Q: What does r2SCAN+D3(BJ)-ATM give for the Ge$_\text{Sb}$ defect in La$_3$SbO$_3$ (C2/m) (25% Ge)?
A: The calculated ε(lowest unoccupied) − ε(highest occupied) is 0.000 eV.

Task: estimate the HSE06 result for the Zr$_\text{Ta}$ defect in TaAs$_2$ (tantalum diarsenide) (C2/m) (10% Zr).
Answer: calculated ε(lowest unoccupied) − ε(highest occupied) 0.000 eV

Task: estimate the PBEsol result for the neutral V$_\text{Ge}$ defect (site 4 of 7) in SnSi$_6$Ge$_7$ (Cm) (42-atom cell).
Answer: calculated ε(lowest unoccupied) − ε(highest occupied) 0.000 eV

Task: estimate the LDA result for the neutral V$_\text{In}$ defect in InGaBP$_3$ (Cm) (36-atom cell).
Answer: calculated ε(lowest unoccupied) − ε(highest occupied) 0.000 eV

Q: What does DSH give for the Sb$_\text{Se}$ defect in TeOSe (P2$_1$/m) (1 in 8)?
A: The calculated ε(lowest unoccupied) − ε(highest occupied) is 0.863 eV, the total magnetization of the cell is 1 μB and the largest single-site spin moment (m$_{max}$) is 0.408 μB.

Q: What does LDA give for the Bi$_\text{Pb}$ defect (site 1 of 3) in Pb$_3$Sn$_3$Se$_2$Te$_4$ (Cm) (1 in 9)?
A: The calculated ε(lowest unoccupied) − ε(highest occupied) is 0.000 eV.

Task: estimate the r2SCAN result for a neutral In vacancy (next to 1 P and 3 Sb) in In2Al2PSb3 (Pm) (32-atom cell).
Answer: calculated ε(lowest unoccupied) − ε(highest occupied) 0.000 eV

Task: estimate the optB88-vdW result for the In$_\text{Cu}$ defect (site 1 of 2) in kesterite Cu$_2$ZnGeTe$_4$ (1 in 10).
Answer: calculated ε(lowest unoccupied) − ε(highest occupied) 0.000 eV

Q: What does r2SCAN+D3(BJ)-ATM give for Zr substituting for Hg in HgTe (F-43m) (1 in 16) (remark: doubtful: the moment doesn't fit the electron count, so bands are partly filled on this k-mesh)?
A: The calculated ε(lowest unoccupied) − ε(highest occupied) is 0.000 eV.

Task: estimate the LDA result for the Pb$_\text{In}$ defect (5-fold site) in Mg$_3$In$_2$O$_6$ (R3m) (1 in 6).
Answer: calculated ε(lowest unoccupied) − ε(highest occupied) 0.000 eV

Q: What does mBEEF give for the Sb$_\text{Pd}$ defect in atokite (Pd$_3$Sn) (1 in 24)?
A: The calculated ε(lowest unoccupied) − ε(highest occupied) is 0.000 eV.

Q: What does HSE06 give for HfMoSb4 (Cm)?
A: The calculated ε(lowest unoccupied) − ε(highest occupied) is 0.061 eV.

Q: What does PBEsol give for I substituting for Te (site 2 of 2) in Ag2ZnSnSTe3 (Cm) (1 in 12)?
A: The calculated ε(lowest unoccupied) − ε(highest occupied) is 0.000 eV.

Task: estimate the HSE06 result for the Te$_\text{As}$ defect (site 7 of 8) in In$_2$GaBAs$_4$ (Pm) (1 in 16).
Answer: calculated ε(lowest unoccupied) − ε(highest occupied) 0.000 eV

Task: estimate the PBEsol result for the neutral V$_\text{Ni}$ defect in double perovskite Bi$_2$MnNiO$_6$ (P2$_1$/c) (40-atom cell).
Answer: calculated ε(lowest unoccupied) − ε(highest occupied) 0.000 eV

Q: What does HSE06+D3(BJ) give for the Cd$_\text{S}$ defect (site 3 of 3) in HfS$_3$ (hafnium trisulfide) (P2$_1$/m) (1 in 24) (remark: doubtful: a missing or small moment may come from starting with too little spin, or none)?
A: The calculated ε(lowest unoccupied) − ε(highest occupied) is 0.000 eV, the total magnetization of the cell is 0.000 μB and the largest single-site spin moment (m$_{max}$) is 0.000 μB.

Task: estimate the r2SCAN result for a neutral Ga vacancy in ZnGaBi (F-43m) (24-atom cell).
Answer: calculated ε(lowest unoccupied) − ε(highest occupied) 0.000 eV

Q: What does MVS give for the neutral V$_\text{In}$ defect (next to 1 As and 3 P) in In$_2$Al$_5$P$_3$As$_4$ (P1) (42-atom cell)?
A: The calculated ε(lowest unoccupied) − ε(highest occupied) is 0.000 eV.

Task: estimate the HSE06 result for Pb substituting for Zn in chalcopyrite ZnSiP2 (I-42d) (1 in 8).
Answer: calculated ε(lowest unoccupied) − ε(highest occupied) 0.000 eV and largest single-site spin moment (m$_{max}$) 0.000 μB

Q: What does HSE06+D3(BJ) give for O substituting for F (site 2 of 6) in BaRh2F12 (P-1) (1 in 24)?
A: The calculated ε(lowest unoccupied) − ε(highest occupied) is 1.992 eV, the total magnetization of the cell is 9 μB and the largest single-site spin moment (m$_{max}$) is 1.161 μB.

Q: What does HSE06 give for a neutral As vacancy (next to 3 Ga and 1 In) in In5Ga2P5As2 (Cm) (42-atom cell)?
A: The calculated ε(lowest unoccupied) − ε(highest occupied) is 0.000 eV.

Task: estimate the LDA result for a freestanding sheet of Zr$_2$TiSe$_6$.
Answer: calculated ε(lowest unoccupied) − ε(highest occupied) 0.132 eV

Q: What does MS0 give for a neutral In vacancy (4-fold site) in In2Ga4N5As (P3) (36-atom cell)?
A: The calculated ε(lowest unoccupied) − ε(highest occupied) is 0.090 eV.

Q: What does r2SCAN+D3(BJ)-ATM give for the Y$_\text{Mg}$ defect in akimotoite (magnesium metasilicate) (1 in 8) (remark: doubtful: the run may have ended in a false, metastable or unconverged electronic or spin state)?
A: The calculated ε(lowest unoccupied) − ε(highest occupied) is 0.000 eV.

Task: estimate the AM05+SOC result for PoSbBr (P3m1).
Answer: calculated ε(lowest unoccupied) − ε(highest occupied) 0.067 eV

Task: estimate the HSE06 result for the Cl$_\text{Te}$ defect (site 5 of 5) in ordered ZnSe$_{0.375}$Te$_{0.625}$ (P3m1) (1 in 15).
Answer: calculated ε(lowest unoccupied) − ε(highest occupied) 0.000 eV

Q: What does DD-RSH-CAM give for the neutral V$_\text{Sc}$ defect in Na$_2$YScSe$_4$ (P2/m) (32-atom cell)?
A: The calculated ε(lowest unoccupied) − ε(highest occupied) is 0.000 eV and the largest single-site spin moment (m$_{max}$) is 0.361 μB.

Q: What does HSE06 give for a neutral Si vacancy (site 4 of 6) in SnGe3Si6 (Cm) (30-atom cell) (remark: doubtful: the moment doesn't fit the electron count, so bands are partly filled on this k-mesh)?
A: The calculated ε(lowest unoccupied) − ε(highest occupied) is 0.000 eV, the total magnetization of the cell is 1 μB and the largest single-site spin moment (m$_{max}$) is 0.121 μB.

Task: estimate the DD-RSH-CAM result for the neutral V$_\text{Ga}$ defect (site 1 of 2) in ordered In$_{0.25}$Ga$_{0.75}$N (Pmm2) (32-atom cell).
Answer: calculated ε(lowest unoccupied) − ε(highest occupied) 1.441 eV, total magnetization of the cell 3 μB and largest single-site spin moment (m$_{max}$) 0.722 μB

Task: estimate the optPBE-vdW result for C40 tungsten disilicide.
Answer: calculated ε(lowest unoccupied) − ε(highest occupied) 0.000 eV

Q: What does HSE06 give for the neutral N$_\text{i}$ defect in Ga$_3$AlN$_3$P (Pm) (32-atom cell)?
A: The calculated ε(lowest unoccupied) − ε(highest occupied) is 0.452 eV, the total magnetization of the cell is 1 μB and the largest single-site spin moment (m$_{max}$) is 0.169 μB.

Task: estimate the HSE06 result for Sb substituting for Bi in In4BiTe2 (I41/amd) (1 in 4).
Answer: calculated ε(lowest unoccupied) − ε(highest occupied) 0.000 eV